gas-phase dissociation V(vinyl)4 → V(vinyl)3 + C2H3
functional: PBE0-D3(BJ)//ωB97X-D3(BJ)
remark: not checked against measurements
BDE(0 K): 2.16 eV

gas-phase dissociation As(NH2)(OtBu)2 → As(OtBu)2 + NH2
functional: ωB97M-V//ωB97X-D3(BJ)
remark: not checked against measurements
BDE(0 K): 3.10 eV

gas-phase dissociation GaCl2(hmds) → GaCl(hmds) + Cl, hmds: bis(trimethylsilyl)amido
functional: B2GP-PLYP-D3(BJ)//ωB97X-D3(BJ)
remark: not checked against measurements
BDE(0 K): 4.31 eV

gas-phase dissociation La(NH2)(NEtMe)2 → La(NH2)(NEtMe) + NEtMe
functional: ωB97M-V//ωB97X-D3(BJ)
remark: not checked against measurements
BDE(0 K): 3.50 eV

gas-phase dissociation SbMe2(NiPr2) → SbMe(NiPr2) + CH3
functional: B2GP-PLYP-D3(BJ)//ωB97X-D3(BJ)
remark: not checked against measurements
BDE(0 K): 2.39 eV

the gas-phase dissociation AsMe2(NHtBu) → AsMe(NHtBu) + CH3
functional: B2GP-PLYP-D3(BJ)//ωB97X-D3(BJ)
remark: not checked against measurements
BDE(0 K): 2.53 eV

gas-phase dissociation nacnac → CH3NC(CH3)CHC(CH3)N + CH3, parent molecule: the neutral radical of the N,N'-dimethyl-2,4-pentanediiminato ligand
functional: CCSD(T)//ωB97X-D3(BJ)
remark: not checked against measurements
BDE(0 K): 3.01 eV

gas-phase dissociation Pt(C2Me2)(CO)2 → Pt(C2Me2)(CO) + CO, C2Me2: 2-butyne
functional: PBE0-D3(BJ)//ωB97X-D3(BJ)
remark: not checked against measurements
BDE(0 K): 1.54 eV

the gas-phase dissociation AsMe2(NiPr2) → AsMe(NiPr2) + CH3
functional: ωB97M-V//ωB97X-D3(BJ)
remark: not checked against measurements
BDE(0 K): 2.64 eV

gas-phase dissociation Mn(EtCp)(OH) → Mn(OH) + EtCp
functional: ωB97M-V//ωB97X-D3(BJ)
remark: not checked against measurements
BDE(0 K): 3.28 eV

the gas-phase dissociation MgCl(OtBu) → MgCl + OtBu
functional: CCSD(T)//ωB97X-D3(BJ)
remark: not checked against measurements
BDE(0 K): 4.29 eV

gas-phase dissociation YPhCl2 → YPhCl + Cl
functional: B2GP-PLYP-D3(BJ)//ωB97X-D3(BJ)
remark: not checked against measurements
BDE(0 K): 5.34 eV